BiSb5Te9 (space group P3m1)
functional: r²SCAN+D3(BJ)
a-axis lattice constant: 4.295 Å
length of lattice vector c: 31.08 Å

Rb4KH5 (space group R-3m)
functional: HSE06
a-axis lattice constant: 4.208 Å
length of lattice vector c: 51.59 Å
crystal density: 2.430 g/cc
mean distance to the closest neighbouring atom: 2.968 Å
minimum interatomic distance: 2.906 Å